{"formula": "cancrinite-type SiO₂ containing 2 CF₂ bridges", "xc": "PBE perturbation theory for the electronic part and Born charges, with r2SCAN-D4 force constants", "static dielectric constant": 3.34}